Calculated properties

Calculations on Cu1 Mn2 Ni1 (R3m, #160) with PET-OMat-S (machine-learned potential) yield a bulk modulus B of 167 GPa.

With DFT (PBEsol), we obtain for C2 Nb1 Ta1 (P4/mmm, #123) a bulk modulus B of 334 GPa.

As measured, Mo (Im-3m) has a bulk modulus of 261 GPa (fiber). With DFT-LDA, we obtain for Mo a bulk modulus B of 291 GPa.

Calculations on Cr1 Hf3 N4 (Pm-3m, #221) (in the unit cell of Hf3TiN4) with DFT (PBE) yield a bulk modulus B of 252 GPa.